First-principles data

Formula, Symmetry, Theory, Result
Ca₂PtSnO₆, P2₁/c, DFT (r2SCAN), enthalpy of formation -2.11 eV atom⁻¹
AgSb₂O₆, C2/m, DFT (r2SCAN), average spin moment ms per Ag site including the moments it induces 0.85 μ_B